Si-Si scission by H2O(l) (Si model cluster: SiH$_2$(OH)-SiF$_3$), extra explicit H2O: 3, medium: pure water, mechanism: associative
functional: ωB97M-V/SMD//B3LYP-D4
remark: this method missed its lab check
electronic energy of the reactant complex relative to the isolated reactants: -38.8 kJ/mol
electronic energy ΔE of the first intermediate (an adduct) with the separated reactants as zero: -26.2 kJ/mol
second-step (H transfer) transition-state electronic energy relative to the reactants at infinite separation: -0.4 kJ/mol
E$_{elec}$ rel. to isolated reactants (2nd intermediate, adduct): -0.4 kJ/mol
electronic energy of the third transition state relative to the separated reactants (Si-Si breaks): 2.5 kJ/mol
electronic energy of the third intermediate relative to the separated reactants (with the bond broken and a new group on the center): -31.8 kJ/mol

2H-MoS2 (P63/mmc) with Ta on 4.17% of the Mo sites (7.7×10²⁰ cm⁻³), bulk layered crystal, periodic array of neutral dopants, at the undoped r2SCAN+rVV10 lattice, no spin-orbit coupling
functional: LAK on r2SCAN+rVV10 geometries
remark: the same calculation in HSE06 missed its lab check
plasma effective mass of holes (undoped host, rigid bands, same carrier density): 0.853 m_0
rigid-band unscreened plasma energy of the pristine host at equal hole density: 1.11 eV

WSi$_2$ (#139), random distribution of Ge on the Si sublattice, concentration 5% on the silicon sublattice, 3.2 per 100 sites overall
functional: r2SCAN on PBEsol geometries
approximate relative contribution of tungsten to the PDOS at E$_F$: 82 %
approximate relative contribution of silicon to the PDOS at E$_F$: 16 %
approximate relative contribution of germanium to the PDOS at E$_F$: 1 %

β-ZrF$_4$ (100) surface, reaction Zr(PMe3)* + 4 F* → Zr vacancy + ZrF4(PMe3)(g) at a top Zr atom (originally bonded to 6 F), cell area 1.54 nm²
functional: RPBE//r2SCAN+rVV10
remark: not checked against measurements
desorption energy of the etching product: 0.72 eV

clean Si(001)-(2×1) with one P atom in the nearest equivalent top-layer site not bonded to the reaction site, reaction Si2H6(g) → Si2H5* + H* (dissociative adsorption) at the two atoms of one dimer (bare Si and bare Si), surface supercell of 2.36 nm²
functional: RPBE//r2SCAN+rVV10
remark: not checked against measurements
E$_{ads}$ of the unreacted molecule (negative = bound): 0.12 eV
E$_{rxn}$ (product vs. separated reactants): -1.68 eV

H-covered Ge0.875Sn0.125(001)-2×1, strained to the lattice of Ge (−1.9%), reaction H* + H* → H2(g) (recombinative desorption) at neighbouring atoms of two dimers in one row (Ge-H and Ge-H), 2.56 nm² cell
functional: rev-vdW-DF2//r2SCAN+rVV10
remark: not checked against measurements; one random arrangement of the alloy
ΔE$_{rxn}$ (separated products): 1.01 eV
energy of reaction to the adsorbed products (desorption not included): 0.95 eV
product desorption energy: 0.06 eV

reaction Al(N(CH3)2)2* + TiCpCl3* → Al(N(CH3)2)2Cl* + TiCpCl2* on Al-terminated Al3Ti(110)
functional: harmonic transition-state theory on RPBE//rev-vdW-DF2
log10 of the forward rate constant in s⁻¹ at 200 °C, per site at unit coverages: 3.4
log10 of the forward rate constant in s⁻¹ at 300 °C, per site at unit coverages: 4.8
log10 of the forward rate constant in s⁻¹ at 400 °C, per site at unit coverages: 5.8
lg(k$_{rev}$/s⁻¹) at 300 °C, site-normalised, unit coverages: 1.6

beta-Ga2O3 (C2/m), Si on Ga's site, on the 4i site with 4 O neighbours at a mean 1.85 Å
functional: HSE06 + a hydrogenic model with r2SCAN's band mass
remark: the host's gap may be too narrow; this method missed its lab check
charge-state transition level (1+/0) referenced to the VBM: 4.19 eV
charge-state transition level (1+/0) under the CBM: 0.03 eV
experimental value: Ga2O3 (β, C2/m): defect level below the conduction band 31 meV (single crystal, for Si, donor, Si concentration 1.4e17 cm-3, temperature-dependent Hall effect), defect level below the conduction band 30 meV (for Si, donor, Ga site, temperature-dependent Hall effect)

decomposition of chemisorbed or physisorbed AlH(CH$_2$CHCH$_2$) to surface-bound Al(CH$_2$CHCH$_2$) and H on Al/Ir-terminated IrAl(110)
functional: r2SCAN+rVV10//rev-vdW-DF2
remark: this method puts whole depositions too far uphill
reaction energy with each species adsorbed separately: -0.13 eV

the gas-phase dissociative electron attachment e⁻ + CF3I → CF3⁻ + I
functional: r2SCAN-D4//ωB97X-D3(BJ)
remark: not checked against measurements
E$_{th}$ (thermochemical, 0 K): 0.68 eV

amorphous gallium-zinc oxide (5:1 Ga:Zn), O atom (bonded to 2 Ga and 1 Zn; to 1 Ga and 2 Zn without the defect; 3.75 Å from the defect) at interstitial H (charge +1; as a hydroxyl; nearest metals Ga at 2.4 Å, Ga at 2.6 Å, Ga at 2.6 Å, Ga at 2.8 Å and Ga at 3.4 Å)
functional: LAK on r2SCAN geometries
remark: such values missed their lab check; a learned potential made the glass; includes a lasting rearrangement of the glass
electric quadrupole coupling constant C_Q of the O-17 nucleus: 3.38 MHz

H elimination from adsorbed cyclo[CH(SiH$_3$)CHCHCHCH] to adsorbed cyclo[CH(SiH$_2$)CHCHCHCH] plus adsorbed H on the Si-terminated NiSi$_2$(111) surface
functional: rev-vdW-DF2
remark: this method missed its lab check
intrinsic activation energy of the surface step, from the adsorbed reactant: 1.44 eV
TS energy vs. gas-phase reactant: 0.11 eV

gaseous tBuNH2⁺, doublet, cation of: tert-butylamine
functional: ωB97X-D3(BJ)
zero-point energy correction: 4.014 eV

Ru(0001), with a quarter layer of O in hcp hollows (2×2), C atom (bonded to H, 2 C and Ru; one of 7 alike) of intact adsorbed Ru(EtCp)2, coverage 0.99 per nm²
functional: r2SCAN+rVV10
bond distance R(C–H): 1.08 Å
interatomic distance between bonded C atoms: 1.43 Å
bond distance R(C–Ru): 2.18 Å
height above the topmost non-hydrogen atom of the adsorbate-free surface: 3.9 Å

H-precovered 4H-SiC(000$\bar{1}$) surface with bilayer steps, bare only where the reaction needs open sites, reaction SiCl4(g) → SiCl3* + Cl* (dissociative adsorption; SiCl3 goes to the C atom and Cl to the Si atom) at an atom of a step's edge and a top atom bonded to it (bare Si and bare C), surface supercell of 2.62 nm²
functional: rev-vdW-DF2//r2SCAN+rVV10
remark: r2SCAN+rVV10 missed its lab check on barriers
forward reaction barrier from the adsorbed state: 0.11 eV
transition-state energy relative to the separated reactants: -0.27 eV
barrier for the reverse reaction: 2.92 eV
maximum uphill energy along the reaction pathway, from any state to any later one: 0.11 eV

cyclo[CH$_2$CH$_2$CH$_2$CH$_2$CH$_2$CH$_2$CH$_2$CH$_2$] on the Si termination of IrSi(011) (axis setting b < a < c)
functional: r2SCAN+rVV10//rev-vdW-DF2
remark: the same calculation in rev-vdW-DF2 missed its lab check on binding energies
ΔG$_{ads}$ (harmonic approximation, 200 °C, 10 Pa): 0.47 eV
ΔG$_{ads}$ (harmonic approximation, 300 °C, 10 Pa): 0.72 eV
ΔG$_{ads}$ (harmonic approximation, 400 °C, 10 Pa): 0.96 eV

hydroxyl-covered (0001) face of alpha-Al$_2$O$_3$ bearing 15.3 bridged OH groups per square nanometre, surface O atom (bonded to H and 2 Al, and to Al of the adsorbate; donating 2 H bonds to O; 0.1 Å above the adsorbate-free surface's top heavy atom) beside intact adsorbed AlHMe2, coverage = 0.73/nm2
functional: PBEsol ΔSCF on r2SCAN+rVV10 geometries
remark: its lab check passed, but had no case like this
binding energy E$_b$ of the oxygen 1s level with respect to the vacuum level of the surface without adsorbates (calibrated to one measured line): 536.43 eV
ΔE$_B$(O 1s) relative to the substrate line: 2.09 eV

gas-phase dissociative ionization e⁻ + IrCp(C4H6) → IrCp + 1,3-C4H6⁺ + 2 e⁻, ligand: butadiene
functional: PBE0-D3(BJ)//ωB97X-D3(BJ)
remark: not checked against measurements
E$_{th}$ (thermochemical, 0 K): 13.48 eV

the aqueous cleavage of the Hf-O bond of Hf(OH)3-OHf(OH)3 (a cluster model of HfO2) by acid hydrolysis with H3O⁺, no further explicit waters, etchant at 1 mol/L, hydrolysis
functional: ωB97M-V/C-PCM//B3LYP-D4
remark: this method missed its lab check; the metal has fewer neighbors than in many solids, so may react far more easily than its film; the metal may hold too few waters; with so few waters the separated reactants lie too high, so the etchant seems too reactive; ωB97M-V's barriers on metals are below measured ones; forms with a further bridge, which can be much lower, were left out
maximum Gibbs energy rise from the reactants or any minimum to a later transition state at 25 °C: 107.8 kJ/mol
common logarithm of the transition-state theory (TST) rate per bond per second in 1 molar etchant at 25 °C: -6.1

gas-phase electron-impact dissociative ionization IO + e⁻ → O⁺ + I + 2e⁻
functional: r2SCAN-D4//ωB97X-D3(BJ)
remark: not checked against measurements
E$_{th}$ (thermochemical, 0 K): 16.18 eV

amorphous indium-gallium oxide (1:1 In:Ga), O atom (bonded to 1 In and 2 Ga; 3.75 Å from the defect) at an O vacancy holding two H (charge +2; as one H on metal and a hydroxyl; the missing O was bonded to 2 In and 1 Ga; nearest metals Ga at 1.9 Å, In at 2.3 Å, In at 2.3 Å, Ga at 3.6 Å and In at 3.7 Å)
functional: HSE06 on r2SCAN geometries
remark: such values missed their lab check; a learned potential made the glass
electric quadrupole coupling constant C_Q of the O-17 nucleus: 5.25 MHz

gas-phase electron-impact dissociative ionization GeCl$_3$(NC$_4$H$_8$) + e⁻ → Cl⁺ + GeCl$_2$(NC$_4$H$_8$) + 2e⁻, ligand: pyrrolidino
functional: PBE0-D3(BJ)//ωB97X-D3(BJ)
remark: not checked against measurements
E$_{th}$ (thermochemical, 0 K): 16.69 eV

a free-standing (111) film of 8 cation layers cut from non-polar orthorhombic (Pbcn) ZrO2, indexed on a 5.0 × 5.6 × 5.2 Å cell, bare
functional: PBEsol on r2SCAN+rVV10 geometries
remark: not checked against measurements; the Pbcn crystal isn't quite a minimum; it may have no barrier to the lower form; only metastable
surface formation energy (mean of both faces): 1.24 J m-2
energy above the bulk monoclinic (P21/c) polymorph: 392.6 meV per cation
unsigned vacuum potential jump ΔV$_{vac}$ between opposite faces: 0.01 eV

InGaZnO$_4$ (#10), ($\mathrm{Al_{Ga}}$ + $\mathrm{O_{i}}$) complex, Ga and Zn ordered in rows, charge 0, on the O site with 1 Ga at 1.94 Å and 3 In at 2.21 to 2.23 Å, atom: O with 1 Al at 1.84 Å, 2 Zn at 1.97 Å, 1 Ga at 2.01 Å and 1 O at 2.37 Å, 1.8 Å from the defect
functional: PBEsol ΔSCF on r2SCAN geometries
remark: such values missed their lab check
O 1s core-level shift relative to the same site in the perfect crystal: -0.01 eV
O 1s XPS chemical shift vs. the mean of all oxygen sites in the defect-free crystal: 0.08 eV